Calculated properties

r²SCAN+D3(BJ) gives AgAlSSe in Pm, monoclinic a harmonic mean of the directional hole effective masses of 0.649 m0.
rev-vdW-DF2 gives MgTiPt6 in P4/mmm an electronic DOS in a window of about ±0.2 eV centered on the Fermi energy of 0.654 states/eV per atom.
r2SCAN meta-GGA predicts that Nb2MoAl in Ama2 has a ΔEf of -0.24 eV per atom.
PBE0 predicts that SrIn2O4 in Pnma (+1.6% biaxial strain in the (001) plane, other dimensions held) has a theoretical E_gap of 3.95 eV. In experiments on unstrained SrIn2O4 (tunnel structure, Pnma), the band gap is 3.6 eV.
HSE06 hybrid DFT gives CrGe2 in P6222, hexagonal a ΔEf of 0.45 eV per atom.
HSE06 hybrid DFT predicts that TiIrPtNi in Pmmm has a mean magnitude of the group velocity on the Fermi surface of 3.745 10⁵ m/s, a Poisson's ratio νH in the Hill approximation of 0.284, a vL (polycrystal) of 5.437 km s⁻¹, a polycrystalline shear wave velocity of 2.987 km s⁻¹ and a Debye temperature derived from elastic moduli of 416.4 K.
r2SCAN meta-GGA predicts that BaCu2O2 in I41/amd, tetragonal ([001], [100] shear strain component = +4.5%) has a strain energy per atom of 1.945 meV atom⁻¹ and a shearing stress (τ) of 0.845 GPa.
SOGGA11 predicts that ordered Cd0.2Hg0.6Zn0.2Se in Imm2, orthorhombic (remark: without LO-TO splitting) has a maximum zone-center phonon frequency (no LO-TO splitting) of 197 cm^-1.
TASK gives wurtzite-derived Mg2SbN3 in Cmc21, orthorhombic (-0.8% axial strain in the [001] direction) a theoretical minimum direct energy gap of 2.696 eV.
GGA-PBEsol gives Ir5Cd in P4/mmm, tetragonal an electronic DOS in a window of about ±0.2 eV centered on the Fermi energy of 0.917 states/eV per atom, a GH of 136.8 GPa, an isotropic Young's modulus in the Voigt–Reuss–Hill (VRH) scheme of 354.6 GPa, an elastic constant C11 of 559.0 GPa, an elastic constant C12 of 151.6 GPa and an elastic constant C13 of 194.1 GPa.
MN12-SX gives ZrAuIn in F-43m, cubic (in the unit cell of TiAuIn) a theoretical E_gap of 0.99 eV.
SOGGA11 gives In2AlGa3Sb6 in P1, triclinic a V/N of 31.1 Å^3/atom.
rev-vdW-DF2 predicts that InGeAsS in P3m1, trigonal has a compression modulus of 31 GPa.
r2SCAN meta-GGA gives BaLaCa2Pt in P4/mmm, tetragonal an electronic DOS in a window of about ±0.2 eV centered on the Fermi energy of 0.755 states/eV per atom, an intraband plasma frequency ωp (isotropic average) of 2.507 eV, an unscreened plasma energy in the basal plane of 2.328 eV, a bare c-axis plasma frequency ωp,c of 2.831 eV, a mean ρ0 × λ over crystal directions of 28.78 10⁻¹⁶ Ω m² and an in-plane ρ0 × λ (⊥ c) of 32.67 10⁻¹⁶ Ω m².
GGA-PBEsol gives CuInSiTe4 in I-4 an elastic constant C13 of 26.94 GPa, an elastic constant C33 of 42.02 GPa, an elastic constant C44 of 25.66 GPa, a Poisson's ratio νH in the Hill approximation of 0.275, a vL (polycrystal) of 3.091 km s⁻¹ and a polycrystalline shear wave velocity of 1.722 km s⁻¹.
GGA-PBEsol gives MgZr3N in Pmmm, orthorhombic (external pressure of 12 GPa) (remark: without LO-TO splitting) a maximum zone-center phonon frequency (no LO-TO splitting) of 633 cm^-1.
vdW-DF-cx predicts that BaNiSn3 in I4mm has an electronic DOS in a window of about ±0.2 eV centered on the Fermi energy of 0.364 states/eV per atom.
GGA-PBEsol gives Ni6GaAs in P4/mmm, tetragonal a V/N of 11.0 Å^3/atom.
r²SCAN+rVV10 gives Ru5Ni in P-6m2, hexagonal (+1.2% axial strain in the [1-100] direction) a V/N of 13.1 Å^3/atom.
r2SCAN meta-GGA predicts that Pb3SnS4 in R-3m, rhombohedral (+2.4% isotropic strain within the (0001) plane) has a min. optical phonon freq. at Γ (imag. as negative) of -75.56 cm^-1.
MACE-MPA-0 (machine-learned potential) gives CaNiPt2Al2 in Cmmm a ΔEf of -0.89 eV per atom.
HSE06 hybrid DFT predicts that Y3PdAl3Si2 in P-62m has an electronic DOS in a window of about ±0.2 eV centered on the Fermi energy of 0.326 states/eV per atom, a GH of 66.85 GPa, an isotropic Young's modulus in the Voigt–Reuss–Hill (VRH) scheme of 164.2 GPa, an elastic constant C11 of 163.7 GPa, an elastic constant C12 of 70.65 GPa and an elastic constant C13 of 61.10 GPa.
r2SCAN meta-GGA gives ScNaS2 in R-3m a calculated density of 2.205 g/cc, an average nearest-neighbor distance of 2.565 angstrom, a unit cell dimension a of 3.823 angstrom, a lattice constant c of 23.58 angstrom and a mean bond length between the Na site and its 2 nearest neighbours of 2.553 angstrom.
rVV10 predicts that SnSi2Ge3 in Cm, monoclinic has a ΔEf of 0.07 eV per atom.